gaseous HfMeCl, name: chloro(methyl)hafnium
functional: binary-encounter-Bethe (BEB) theory on G0W0 levels//ωB97X-D3(BJ)
remark: not checked against measurements
peak electron-impact TICS: 12.7 Å²
E(σ_max) for electron-impact ionization: 61 eV

gaseous SbH2Cl, name: chlorodihydridoantimony
functional: binary-encounter-Bethe (BEB) theory on G0W0 levels//ωB97X-D3(BJ)
remark: this method missed its lab check
peak electron-impact TICS: 9.19 Å²

gaseous TeH(iPr), name: hydrido(isopropyl)tellurium
functional: binary-encounter-Bethe (BEB) theory on Hartree-Fock orbitals with an ωB97M-V threshold
remark: this method missed its lab check
peak electron-impact TICS: 13.7 Å²

gaseous TaO2Cl, name: chlorodioxotantalum
functional: binary-encounter-Bethe (BEB) theory on G0W0 levels//ωB97X-D3(BJ)
remark: not checked against measurements
peak electron-impact TICS: 11.0 Å²
E(σ_max) for electron-impact ionization: 81 eV

gaseous MgMe, name: methylmagnesium
functional: binary-encounter-Bethe (BEB) theory on Hartree-Fock orbitals with an ωB97M-V threshold
remark: this method missed its lab check
peak electron-impact TICS: 7.15 Å²

gaseous ZnF, name: zinc monofluoride
functional: binary-encounter-Bethe (BEB) theory on G0W0 levels//ωB97X-D3(BJ)
remark: this method missed its lab check
peak electron-impact TICS: 4.59 Å²

gaseous InMe2(StBu), name: (tert-butanethiolato)dimethylindium
functional: binary-encounter-Bethe (BEB) theory on G0W0 levels//ωB97X-D3(BJ)
remark: this method missed its lab check
peak electron-impact TICS: 27.4 Å²

gaseous HfF2Cl2, name: dichlorodifluorohafnium
functional: binary-encounter-Bethe (BEB) theory on G0W0 levels//ωB97X-D3(BJ)
remark: not checked against measurements
peak electron-impact TICS: 12.2 Å²
E(σ_max) for electron-impact ionization: 84 eV

gaseous tBu-dad, name: 1,4-di-tert-butyl-1,4-diazabutadiene
functional: binary-encounter-Bethe (BEB) theory on G0W0 levels//ωB97X-D3(BJ)
remark: this method missed its lab check
peak electron-impact TICS: 32.0 Å²

gaseous Ga(MeCp)Me2, name: dimethyl(methylcyclopentadienyl)gallium
functional: binary-encounter-Bethe (BEB) theory on G0W0 levels//ωB97X-D3(BJ)
remark: this method missed its lab check
peak electron-impact TICS: 25.3 Å²

gaseous MoHF, name: fluorohydridomolybdenum
functional: binary-encounter-Bethe (BEB) theory on G0W0 levels//ωB97X-D3(BJ)
remark: not checked against measurements
peak electron-impact TICS: 7.59 Å²
E(σ_max) for electron-impact ionization: 78 eV

gaseous BHBr, name: bromohydridoboron
functional: binary-encounter-Bethe (BEB) theory on G0W0 levels//ωB97X-D3(BJ)
remark: this method missed its lab check
peak electron-impact TICS: 6.69 Å²

gaseous SiH3(NC4H8), name: (pyrrolidino)silane
functional: binary-encounter-Bethe (BEB) theory on Hartree-Fock orbitals with an ωB97M-V threshold
remark: this method missed its lab check
peak electron-impact TICS: 16.1 Å²

gaseous RhClBr, name: bromochlororhodium
functional: binary-encounter-Bethe (BEB) theory on G0W0 levels//ωB97X-D3(BJ)
remark: not checked against measurements
peak electron-impact TICS: 13.2 Å²
E(σ_max) for electron-impact ionization: 70 eV

gaseous WHCl3, name: trichlorohydridotungsten
functional: binary-encounter-Bethe (BEB) theory on G0W0 levels//ωB97X-D3(BJ)
remark: not checked against measurements
peak electron-impact TICS: 15.8 Å²
E(σ_max) for electron-impact ionization: 68 eV

gaseous SnMe3(dmae), name: (2-dimethylaminoethoxo)trimethyltin
functional: binary-encounter-Bethe (BEB) theory on G0W0 levels//ωB97X-D3(BJ)
remark: this method missed its lab check
peak electron-impact TICS: 30.0 Å²

gaseous PH(SiH3), name: hydrido(silyl)phosphorus
functional: binary-encounter-Bethe (BEB) theory on Hartree-Fock orbitals with an ωB97M-V threshold
remark: this method missed its lab check
peak electron-impact TICS: 8.81 Å²

gaseous PH2(OH), name: hydroxyphosphine
functional: binary-encounter-Bethe (BEB) theory on Hartree-Fock orbitals with an ωB97M-V threshold
remark: this method missed its lab check
peak electron-impact TICS: 5.80 Å²

gaseous YCl2Br, name: bromodichloroyttrium
functional: binary-encounter-Bethe (BEB) theory on G0W0 levels//ωB97X-D3(BJ)
remark: not checked against measurements
peak electron-impact TICS: 15.5 Å²
E(σ_max) for electron-impact ionization: 65 eV

gaseous Zr(vinyl)(NMe2)3, name: tris(dimethylamido)(vinyl)zirconium
functional: binary-encounter-Bethe (BEB) theory on Hartree-Fock orbitals with an ωB97M-V threshold
remark: not checked against measurements
peak electron-impact TICS: 33.0 Å²
E(σ_max) for electron-impact ionization: 74 eV

gaseous SnCl4(NMe3), name: tetrachloro(trimethylamine)tin
functional: binary-encounter-Bethe (BEB) theory on Hartree-Fock orbitals with an ωB97M-V threshold
remark: this method missed its lab check
peak electron-impact TICS: 25.2 Å²

gaseous MnCp(C2Me2)(CO), name: (2-butyne)(carbonyl)(cyclopentadienyl)manganese
functional: binary-encounter-Bethe (BEB) theory on Hartree-Fock orbitals with an ωB97M-V threshold
remark: not checked against measurements; a ground state's spin is unsure
peak electron-impact TICS: 25.7 Å²
E(σ_max) for electron-impact ionization: 80 eV

gaseous WO(OMe), name: methoxooxotungsten
functional: binary-encounter-Bethe (BEB) theory on G0W0 levels//ωB97X-D3(BJ)
remark: not checked against measurements
peak electron-impact TICS: 12.0 Å²
E(σ_max) for electron-impact ionization: 78 eV

gaseous WHF2, name: difluorohydridotungsten
functional: binary-encounter-Bethe (BEB) theory on G0W0 levels//ωB97X-D3(BJ)
remark: not checked against measurements; a ground state's spin is unsure
peak electron-impact TICS: 8.09 Å²
E(σ_max) for electron-impact ionization: 88 eV